Crystal & Theory & Remark & Result \\
\hline
a-Zn$_{0.51}$Sn$_{0.28}$Ga$_{0.21}$O$_{1.38}$ & r2SCAN+rVV10 & a learned potential made the glass; this method failed its lab check; its conductivities tend to be low & Allen-Feldman thermal conductivity (100 K) 0.461 W/(m K); Allen-Feldman thermal conductivity (150 K) 0.606 W/(m K); Allen-Feldman thermal conductivity (200 K) 0.703 W/(m K); Allen-Feldman thermal conductivity (250 K) 0.770 W/(m K); Allen-Feldman thermal conductivity (400 K) 0.872 W/(m K); Allen-Feldman thermal conductivity (500 K) 0.903 W/(m K) \\
amorphous silicon aluminum oxynitride (Al/(Si+Al) = 0.47, N/(N+O) = 0.07) & r2SCAN+rVV10 & a learned potential made the glass; this method failed its lab check; its conductivities tend to be low & Allen-Feldman thermal conductivity (600 K) 1.32 W/(m K) \\
a-Al$_{0.61}$Si$_{0.23}$Y$_{0.16}$O$_{1.61}$ & r2SCAN+rVV10 & a learned potential made the glass; this method failed its lab check; its conductivities tend to be low & Allen-Feldman thermal conductivity (100 K) 0.458 W/(m K); Allen-Feldman thermal conductivity (150 K) 0.675 W/(m K); Allen-Feldman thermal conductivity (200 K) 0.834 W/(m K); Allen-Feldman thermal conductivity (250 K) 0.951 W/(m K); Allen-Feldman thermal conductivity (400 K) 1.15 W/(m K); Allen-Feldman thermal conductivity (500 K) 1.21 W/(m K) \\
a-La$_{0.42}$Ta$_{0.31}$Ge$_{0.27}$O$_{1.94}$ & r2SCAN+rVV10 & a learned potential made the glass; this method failed its lab check; its conductivities tend to be low & Allen-Feldman thermal conductivity (600 K) 0.726 W/(m K) \\
amorphous Zr47La28Y25 oxide & r2SCAN+rVV10 & a learned potential made the glass; this method failed its lab check; its conductivities tend to be low & Allen-Feldman thermal conductivity (600 K) 0.967 W/(m K) \\
amorphous silicon oxynitride (N/(N+O) = 0.42) & r2SCAN+rVV10 & a learned potential made the glass; the cells have voids; this method failed its lab check; its conductivities tend to be low & Allen-Feldman thermal conductivity (100 K) 0.429 W/(m K); Allen-Feldman thermal conductivity (150 K) 0.650 W/(m K); Allen-Feldman thermal conductivity (200 K) 0.813 W/(m K); Allen-Feldman thermal conductivity (250 K) 0.935 W/(m K); Allen-Feldman thermal conductivity (400 K) 1.16 W/(m K); Allen-Feldman thermal conductivity (500 K) 1.24 W/(m K) \\
a-Se$_{0.34}$Ge$_{0.31}$Sb$_{0.3}$S$_{0.05}$ & r2SCAN+rVV10 & a learned potential made the glass; this method failed its lab check; its conductivities tend to be low & Allen-Feldman thermal conductivity (600 K) 0.163 W/(m K) \\
amorphous hafnium scandium oxynitride (Sc/(Hf+Sc) = 0.35, N/(N+O) = 0.5) & r2SCAN+rVV10 & a learned potential made the glass; this method failed its lab check; its conductivities tend to be low & Allen-Feldman thermal conductivity (600 K) 0.958 W/(m K) \\
a-Zr$_{0.63}$Si$_{0.29}$Y$_{0.08}$O$_{1.96}$ & r2SCAN+rVV10 & a learned potential made the glass; this method failed its lab check; its conductivities tend to be low & Allen-Feldman thermal conductivity (100 K) 0.428 W/(m K); Allen-Feldman thermal conductivity (150 K) 0.597 W/(m K); Allen-Feldman thermal conductivity (200 K) 0.715 W/(m K); Allen-Feldman thermal conductivity (250 K) 0.798 W/(m K); Allen-Feldman thermal conductivity (400 K) 0.934 W/(m K); Allen-Feldman thermal conductivity (500 K) 0.978 W/(m K) \\
amorphous Ba50Hf27Ta23 oxide & r2SCAN+rVV10 & a learned potential made the glass; this method failed its lab check; its conductivities tend to be low & Allen-Feldman thermal conductivity (600 K) 0.551 W/(m K) \\
amorphous Si68Al26Ca6 oxynitride with 45% N & r2SCAN+rVV10 & a learned potential made the glass; this method failed its lab check; its conductivities tend to be low & Allen-Feldman thermal conductivity (100 K) 0.477 W/(m K); Allen-Feldman thermal conductivity (150 K) 0.736 W/(m K); Allen-Feldman thermal conductivity (200 K) 0.927 W/(m K); Allen-Feldman thermal conductivity (250 K) 1.07 W/(m K); Allen-Feldman thermal conductivity (400 K) 1.32 W/(m K); Allen-Feldman thermal conductivity (500 K) 1.40 W/(m K) \\
a-S$_{0.69}$Se$_{0.24}$As$_{0.07}$ & r2SCAN+rVV10 & a learned potential made the glass; this method failed its lab check; its conductivities tend to be low & Allen-Feldman thermal conductivity (100 K) 0.128 W/(m K); Allen-Feldman thermal conductivity (150 K) 0.134 W/(m K); Allen-Feldman thermal conductivity (200 K) 0.137 W/(m K); Allen-Feldman thermal conductivity (250 K) 0.139 W/(m K); Allen-Feldman thermal conductivity (400 K) 0.140 W/(m K); Allen-Feldman thermal conductivity (500 K) 0.141 W/(m K) \\
a-Zn$_{0.42}$Ga$_{0.3}$Sn$_{0.28}$O$_{1.43}$ & r2SCAN+rVV10 & a learned potential made the glass; this method failed its lab check; its conductivities tend to be low & Allen-Feldman thermal conductivity (600 K) 0.897 W/(m K) \\
a-Hf$_{0.67}$Ti$_{0.25}$Ta$_{0.08}$O$_{2.04}$ & r2SCAN+rVV10 & a learned potential made the glass; this method failed its lab check; its conductivities tend to be low & Allen-Feldman thermal conductivity (600 K) 1.03 W/(m K) \\
a-Te$_{0.59}$Ga$_{0.3}$Si$_{0.11}$ & r2SCAN+rVV10 & a learned potential made the glass; this method failed its lab check; its conductivities tend to be low & Allen-Feldman thermal conductivity (600 K) 0.143 W/(m K) \\
a-Hf$_{0.6}$Zr$_{0.28}$Ti$_{0.12}$O$_{2}$ & r2SCAN+rVV10 & a learned potential made the glass; this method failed its lab check; its conductivities tend to be low & Allen-Feldman thermal conductivity (100 K) 0.421 W/(m K); Allen-Feldman thermal conductivity (150 K) 0.598 W/(m K); Allen-Feldman thermal conductivity (200 K) 0.733 W/(m K); Allen-Feldman thermal conductivity (250 K) 0.831 W/(m K); Allen-Feldman thermal conductivity (400 K) 0.989 W/(m K); Allen-Feldman thermal conductivity (500 K) 1.04 W/(m K) \\
amorphous Ge32Se44S24 & r2SCAN+rVV10 & a learned potential made the glass; this method failed its lab check; its conductivities tend to be low & Allen-Feldman thermal conductivity (100 K) 0.137 W/(m K); Allen-Feldman thermal conductivity (150 K) 0.148 W/(m K); Allen-Feldman thermal conductivity (200 K) 0.154 W/(m K); Allen-Feldman thermal conductivity (250 K) 0.157 W/(m K); Allen-Feldman thermal conductivity (400 K) 0.161 W/(m K); Allen-Feldman thermal conductivity (500 K) 0.162 W/(m K) \\
a-Al$_{0.76}$Hf$_{0.15}$Si$_{0.09}$O$_{1.62}$ & r2SCAN+rVV10 & a learned potential made the glass; this method failed its lab check; its conductivities tend to be low & Allen-Feldman thermal conductivity (600 K) 1.42 W/(m K) \\
a-Si$_{0.66}$Al$_{0.12}$P$_{0.12}$Y$_{0.1}$O$_{1.95}$ & r2SCAN+rVV10 & a learned potential made the glass; this method failed its lab check; its conductivities tend to be low & Allen-Feldman thermal conductivity (100 K) 0.418 W/(m K); Allen-Feldman thermal conductivity (150 K) 0.573 W/(m K); Allen-Feldman thermal conductivity (200 K) 0.680 W/(m K); Allen-Feldman thermal conductivity (250 K) 0.757 W/(m K); Allen-Feldman thermal conductivity (400 K) 0.897 W/(m K); Allen-Feldman thermal conductivity (500 K) 0.950 W/(m K) \\
amorphous Si73Mg27 oxynitride with 69% N & r2SCAN+rVV10 & a learned potential made the glass; this method failed its lab check; its conductivities tend to be low & Allen-Feldman thermal conductivity (600 K) 1.57 W/(m K) \\
a-Zn$_{0.69}$W$_{0.17}$Ga$_{0.14}$O$_{1.41}$ & r2SCAN+rVV10 & a learned potential made the glass; this method failed its lab check; its conductivities tend to be low & Allen-Feldman thermal conductivity (600 K) 0.716 W/(m K) \\
amorphous Ge5Te89Se6 & r2SCAN+rVV10 & a learned potential made the glass; this method failed its lab check; its conductivities tend to be low & Allen-Feldman thermal conductivity (600 K) 0.140 W/(m K) \\
a-Te$_{0.68}$Si$_{0.21}$In$_{0.11}$ & r2SCAN+rVV10 & a learned potential made the glass; this method failed its lab check; its conductivities tend to be low & Allen-Feldman thermal conductivity (600 K) 0.113 W/(m K) \\
amorphous Al39Si35Ba26 oxide & r2SCAN+rVV10 & a learned potential made the glass; this method failed its lab check; its conductivities tend to be low & Allen-Feldman thermal conductivity (600 K) 0.820 W/(m K) \\
a-Al$_{0.6}$La$_{0.4}$O$_{1.5}$ & r2SCAN+rVV10 & a learned potential made the glass; this method failed its lab check; its conductivities tend to be low & Allen-Feldman thermal conductivity (600 K) 0.985 W/(m K) \\
a-Zr$_{0.56}$Ti$_{0.44}$O$_{2}$ & r2SCAN+rVV10 & a learned potential made the glass; this method failed its lab check; its conductivities tend to be low & Allen-Feldman thermal conductivity (600 K) 1.29 W/(m K) \\
a-Se$_{0.68}$Ge$_{0.23}$Te$_{0.09}$ & r2SCAN+rVV10 & a learned potential made the glass; this method failed its lab check; its conductivities tend to be low & Allen-Feldman thermal conductivity (600 K) 0.132 W/(m K) \\
amorphous In61Al39 oxide & r2SCAN+rVV10 & a learned potential made the glass; this method failed its lab check; its conductivities tend to be low & Allen-Feldman thermal conductivity (600 K) 0.922 W/(m K) \\
a-S$_{0.81}$Ge$_{0.12}$As$_{0.07}$ & r2SCAN+rVV10 & a learned potential made the glass; this method failed its lab check; its conductivities tend to be low & Allen-Feldman thermal conductivity (600 K) 0.171 W/(m K) \\
a-O$_{0.6}$Al$_{0.25}$Y$_{0.15}$ & r2SCAN+rVV10 & a learned potential made the glass; this method failed its lab check; its conductivities tend to be low & Allen-Feldman thermal conductivity (100 K) 0.459 W/(m K); Allen-Feldman thermal conductivity (150 K) 0.666 W/(m K); Allen-Feldman thermal conductivity (200 K) 0.818 W/(m K); Allen-Feldman thermal conductivity (250 K) 0.929 W/(m K); Allen-Feldman thermal conductivity (400 K) 1.11 W/(m K); Allen-Feldman thermal conductivity (500 K) 1.17 W/(m K) \\
amorphous Ge28Se53S19 & r2SCAN+rVV10 & a learned potential made the glass; this method failed its lab check; its conductivities tend to be low & Allen-Feldman thermal conductivity (100 K) 0.126 W/(m K); Allen-Feldman thermal conductivity (150 K) 0.135 W/(m K); Allen-Feldman thermal conductivity (200 K) 0.140 W/(m K); Allen-Feldman thermal conductivity (250 K) 0.142 W/(m K); Allen-Feldman thermal conductivity (400 K) 0.145 W/(m K); Allen-Feldman thermal conductivity (500 K) 0.145 W/(m K) \\
amorphous hafnium aluminum oxynitride (Al/(Hf+Al) = 0.05, N/(N+O) = 0.5) & r2SCAN+rVV10 & a learned potential made the glass; this method failed its lab check; its conductivities tend to be low & Allen-Feldman thermal conductivity (600 K) 0.953 W/(m K) \\